As measured, Ir (A1, Fm-3m) has a Debye temperature of 425 K. PET-OMAD-S (machine-learned potential) predicts that hcp iridium has an elastic Debye temperature θD of 385.7 K.
SevenNet-l3i5 (machine-learned potential) gives Bi2AsSe2 in C2/m an elastic Debye temperature θD of 115.8 K.